Crystal	Case	Method	Remark	Work function of the uncoated surface [eV]
(100) face of bare copper	ordered monolayer of the thiol C12H10S (R-SH → RS* + ½ H2, R = biphenyl-4-yl), areal density 4.51 nm⁻², 2-molecule supercell	BEEF-vdW on rev-vdW-DF2 geometries	not checked against measurements	4.73